## adsorbate-free (111) surface of CoSi$_2$ whose outermost trilayer is Si-Co-Si, tetrakis(dimethylamido)hafnium adsorbed on a full inhibitor layer of aniline (bound by aniline → C6H6N* + H*; 3.6 per nm²), less one molecule per cell,, surface cell area 1.10 nm², p = 10 Pa
transition-state theory on rev-vdW-DF2//r2SCAN+rVV10 results
remark: not checked against measurements; with estimated vibrations
log10 of the equilibrium fractional coverage by the intact molecule, ignoring reactions (250 °C): -8.2

## bare TiN(100) surface, reaction C5H13O2Si* + H2O → C5H14O3Si + H* at a full inhibitor layer of trimethoxy(propyl)silane (bound by Si(nPr)(OMe)3 → SiC5H13O2* + CH3O*; 1.7 per nm²), 1.78 nm² supercell
optB88-vdW//r2SCAN+rVV10 results
remark: r2SCAN+rVV10 missed its lab check on layers' densities and losses; other bonds change too
activation barrier (from the adsorbed state): 1.52 eV
transition-state energy (relative to the separated reactants): 0.97 eV
reaction energy (from the separated reactants to the separated products): 1.36 eV

## methylated amorphous SiO2 (a model of SiOCH), with 2.8 Si-CH3 and 1.4 OH per nm², bis(N,N'-diisopropylacetamidinato)manganese adsorbed on a full inhibitor layer of (dimethylamino)trimethylsilane (bound by SiMe3(NMe2) + H* → SiC3H9* + C2H7N; 0.7 per nm²), 1.45 nm² cell
HSE06-D3(BJ)//r2SCAN+rVV10 results
remark: not checked against measurements; one patch of a glass that a learned potential made; the slab may have a lower form
molecular adsorption energy (negative if bound): -1.12 eV

## bare Ru(0001), reaction Ru(tmm)(CO)3 → C7H5O3Ru* + H* (by C-H scission; Ru(tmm)(CO)3 = tricarbonyl(trimethylenemethane)ruthenium) at a full inhibitor layer of octylphosphonic acid (bound by OctPO3H2 → PC8H18O3* + ½ H2; 5.7 per nm²), 1.57 nm² cell, gas at 10 Pa
transition-state theory on rev-vdW-DF2//r2SCAN+rVV10 results
remark: not checked against measurements; an inhibitor lifts off the surface, over an unknown barrier; from a constrained structure, not a true saddle; includes a rearrangement of the surface; the inhibitors move aside, over an unknown barrier; with estimated vibrations
log10 of the rate constant of the reaction from the adsorbed state in s⁻¹ (250 °C): -69.8

## wurtzite CoO(0001) with 5.7 bridging OH per nm² (a model of cobalt's native oxide), carrying the product of Ru(dmbd)(CO)3 → Ru(dmbd)(CO)2* + CO, reaction Ru(dmbd)(CO)2* + H2 → Ru(dmbd)(CO)2(H2) (which leaves the surface), 1.40 nm² supercell
r2SCAN+rVV10 results
remark: not checked against measurements
activation barrier (from the adsorbed state): 1.13 eV
transition-state energy (relative to the separated reactants): 1.01 eV

## Si(110) covered by a monolayer of hydrogen (one atom bound to each uppermost Si), reaction Si-H* + Ge2H6 → Si-GeH3* + GeH4, 1.25 nm² supercell
ωB97M-V//r2SCAN+rVV10 results
remark: not checked against measurements
reaction energy (from the separated reactants to the separated products, with the product in its lowest form found): -0.08 eV

## amorphous HfO$_2$ with 6.7×10¹⁴ OH/cm², GaCl3 adsorbed, 1.19 nm² supercell
HSE06-D3(BJ)//r2SCAN+rVV10 results
remark: not checked against measurements; includes a surface proton's move; one patch of a glass that a learned potential made
molecular adsorption energy (negative if bound): -2.53 eV

## amorphous Al$_2$O$_3$ with 7.2×10¹⁴ OH/cm², reaction O-H* + MoCl5 → O-MoCl4* + HCl at a full inhibitor layer of acetylacetone (enol) (bound by Hacac + OH* → C5H7O2* + H2O; 3.6 per nm²), less one molecule per cell,, surface cell area 1.11 nm², p = 10 Pa
transition-state theory on HSE06-D3(BJ)//r2SCAN+rVV10 results
remark: not checked against measurements; a product has no bond to the surface, and might desorb; a surface atom is drawn up, over an unknown barrier; from a constrained structure, not a true saddle; one patch of a glass that a learned potential made; the slab has a lower form; the top may be a constrained point on the way into the layer; with estimated vibrations
log10 of the reverse rate constant in s⁻¹ (400 °C): 0.5

## bare W(110), MoCl5 adsorbed on a full inhibitor layer of imidazole (bound by imidazole → C3H3N2* + ½ H2; 6.1 per nm²), 1.48 nm² cell, gas at 10 Pa
transition-state theory on optB88-vdW//r2SCAN+rVV10 results
remark: not checked against measurements; each molecule is taken to wait as the bound ion; the adsorbed precursor is ionized, so this holds only at about one per cell; with estimated vibrations
log10 of the equilibrium fractional coverage by the intact molecule, ignoring reactions (400 °C): 0.0

## amorphous WO3 with 4.1 OH per nm² (a model of tungsten's native oxide), carrying the product of O-H* + Mo(NtBu)2(NMe2)2 → O-Mo(NtBu)2(NMe2)* + HNMe2, H2 adsorbed, 1.46 nm² cell
r2SCAN+rVV10 results
remark: one patch of a glass that a learned potential made; the precursor's own reaction is doubtful
change in the cell's dipole moment on adsorption (positive if its positive end points outward): -0.01 e Å
zero-point correction to the adsorption energy: 0.06 eV
harmonic entropy of adsorption (250 °C, 1 bar): -80 J/(mol K)

## OH-terminated amorphous Ta$_2$O$_5$ (4.7 OH per nm²) carrying O-Ru(C$_5$H$_5$)* formed via O-H* + RuCp2 → O-Ru(C$_5$H$_5$)* + CpH, reaction Ru(C5H5)* + H2 → RuH(C5H5)* + H* (with that H on an atom that held the fragment), 1.27 nm² supercell
rev-vdW-DF2//r2SCAN+rVV10 results
remark: not checked against measurements; a bond of the adsorbed molecule is much longer than in the gas; one patch of a glass that a learned potential made; the adsorbed and transition states count from slightly different forms of the surface; the slab has a lower form
activation barrier (from the adsorbed state): 1.15 eV

## bare (111) face of copper, reaction HfCl4 → HfCl3* + Cl* at a full inhibitor layer of 1-hexene (bound by BuCHCH2 → C6H11* + ½ H2; 2.7 per nm²), less one molecule per cell,, surface cell area 1.48 nm², p = 10 Pa
transition-state theory on rev-vdW-DF2//r2SCAN+rVV10 results
remark: not checked against measurements; the inhibitors move aside, over an unknown barrier; the product can fall back, so it assumes a further step that takes 1 s; with estimated vibrations
log10 of the net rate per site in s⁻¹, ignoring competing reactions (150 °C): -2.1
log10 of the net rate per site in s⁻¹, ignoring competing reactions (250 °C): -3.6
log10 of the net rate per site in s⁻¹, ignoring competing reactions (350 °C): -4.9